Simulation summary

r2SCAN meta-GGA predicts that rock salt MgSe (uniaxially strained by -4.5% along [111]) has a lowest optical phonon at the zone centre (negative if imaginary) of 194.3 cm⁻¹, a mean electronic relative permittivity of 5.780, a long-wavelength refractive index (mean over directions) of 2.404 and a birefringence (extraordinary less ordinary index) of -0.019. When unstrained MgSe (rock salt, Fm-3m) is measured, the electronic permittivity is 5.9 and the refractive index is 2.44 (at 589 nm).
B1WC predicts that ordered In0.25Ga0.75As (Amm2) (remark: doubtful: it includes the strain energy of another functional's geometry) has an energy of mixing from InAs and GaAs in the P42/mnm structure of 17.59 meV/atom.
rVV10 predicts that MnO3Si (Pmma) (remark: not the ground state) has a lowest optical phonon at the zone centre (negative if imaginary) of -64.60 cm⁻¹.
r2SCAN meta-GGA gives BInN2 (P-4m2) (at 1.5 GPa) a change in volume of -0.665 %.
PET-OMAD-S (machine-learned potential) predicts that Ag2BeS4Sn (I-42m) has a bulk modulus of 67 GPa.
PET-OMAD-S (machine-learned potential) predicts that In6N3PAs2 (P31m) has a volume of 21.0 Å³/atom.
DFT-LDA gives BeCu2GeTe4 (I-42m) (fixed BeCu2SiTe4 cell) a density of states within about 0.2 eV of the Fermi level of 0.163 states/eV per atom.
rVV10 gives Mo3S4Te4Ti (P3m1) a density of states within about 0.4 eV of the Fermi level of 0.400 states/eV per atom, a shear modulus (Hill average) of 21.11 GPa, a Young's modulus (Hill average) of 54.70 GPa, an elastic constant C11 of 117.3 GPa, an elastic constant C12 of 46.20 GPa and an elastic constant C13 of 17.10 GPa.
r2SCAN meta-GGA predicts that Cu4RbS3 (P4/mmm) has a density of 5.036 g/cm³, a mean distance to the nearest neighbour of 2.456 Å, a lattice constant a of 3.894 Å, a lattice constant c of 9.477 Å and a mean distance from the Rb site to its 20 nearest neighbours of 3.678 Å. Experiment gives it a density of 4.975 g/cm³ (tetragonal, X-ray density) and a = 3.928, c = 9.43 Å (KCu4S3 type, single crystal, X-ray diffraction).
HSE06 hybrid DFT gives CuAu-ordered CuInS2 (P-4m2) (+3% biaxial strain in the (100) plane, other dimensions held) a calculated smallest direct gap of 1.010 eV, an energy relative to the unstrained cell of 17.99 meV/atom and a mean in-plane stress, positive in tension of 4.165 GPa. When unstrained CuInS2 (I-42d) is measured, the band gap is 1.53 eV (bulk).
DD-r2SCANH gives GeO4Zr (Cmmm) a calculated smallest direct gap of 3.768 eV.
DFT (PBEsol) gives ordered Hf1.5Ti0.5Sn (Fmm2) a density of states within about 0.2 eV of the Fermi level of 0.420 states/eV per atom, a shear modulus (Hill average) of 64.59 GPa, a Young's modulus (Hill average) of 164.2 GPa, a Poisson's ratio (Hill average) of 0.271, a longitudinal speed of sound in a polycrystal of 4.351 km/s and a transverse speed of sound in a polycrystal of 2.439 km/s.